r2SCAN gives Ag2Cu4AsPS8 in No. 6 a reciprocal of the direction-averaged inverse hole effective mass of 0.752 m_e, a median photon energy of the optical transitions of 4.154 eV and a mixing energy relative to AgCu2PS4 and AgCu2AsS4 in the Pmn21 structure of 1.693 meV per atom.
LDA predicts that a 2D form of ordered GeS0.25Se0.75 in No. 36 (1 layer) has a reciprocal of the direction-averaged inverse hole effective mass of 0.243 m_e.
r2SCAN+D3(BJ) gives GeSeS in No. 7 a reciprocal of the direction-averaged inverse hole effective mass of 0.547 m_e.
r2SCAN+D3(BJ) predicts that Ca2ZnO3 in Cmc21 (remark: doubtful) has a reciprocal of the direction-averaged inverse hole effective mass of 2.062 m_e.
WC gives Cs2TlH3F6 in No. 12 (remark: doubtful) a reciprocal of the direction-averaged inverse hole effective mass of 5.210 m_e.
r2SCAN predicts that PtBrCl2 in C2/c (remark: doubtful) has a reciprocal of the direction-averaged inverse hole effective mass of 1.201 m_e.
N12 predicts that Sr5PbTe6 in No. 162 has a reciprocal of the direction-averaged inverse hole effective mass of 0.564 m_e, a G_VRH of 18.84 GPa, a polycrystalline Young's modulus (Hill) of 47.63 GPa, a Γ-point frequency of the computational cell's topmost phonon branch of 152.2 cm^-1, a mixing energy relative to SrTe and PbTe in the P63/mmc structure of 3.868 meV per atom and a polycrystalline Poisson's ratio ν (Hill average) of 0.265.
SG4 gives ordered RbAuSe0.5Te0.5 in No. 38 a reciprocal of the direction-averaged inverse hole effective mass of 0.736 m_e.